| formula | space group | theory | elastic constant C44 [GPa] | Poisson's ratio (Hill average) | longitudinal speed of sound in a polycrystal [km/s] | transverse speed of sound in a polycrystal [km/s] | elastic Debye temperature [K] |
|---|---|---|---|---|---|---|---|
| Mo2Ru4RhAl | R-3m | MACE-MPA-0 (machine-learned potential) | 74.32 | 0.365 | 6.425 | 2.960 | 406.7 |
| Ta₄Nb₂C₃ | P31m | SevenNet-l3i5 (machine-learned potential) | 81.94 | 0.333 | 5.477 | 2.741 | 378.6 |
| MoPtCu | P6̄m2 | PET-OMAD-S (machine-learned potential) | 61.49 | 0.333 | 5.103 | 2.553 | 355.0 |
| RbCd₄P₂Bi | R3̄m | MACE-MPA-0 (machine-learned potential) | 13.30 | 0.309 | 3.008 | 1.581 | 172.1 |
| MgCd₂WN₄ | I4̄2m | PET-MAD-S 1.6 (machine-learned potential) | 59.00 | 0.325 | 5.124 | 2.608 | 356.8 |
| NbRu₅Si₄ | P4/mmm | GGA-PBEsol | 67.14 | 0.340 | 6.623 | 3.261 | 464.7 |
| Ti3Pd3GeSi2 | P-62m | PET-OMat-S (machine-learned potential) | 85.30 | 0.327 | 5.759 | 2.921 | 392.0 |
| Ti3WAu2 | P4/mmm | MACE-MPA-0 (machine-learned potential) | 70.35 | 0.337 | 4.292 | 2.127 | 276.3 |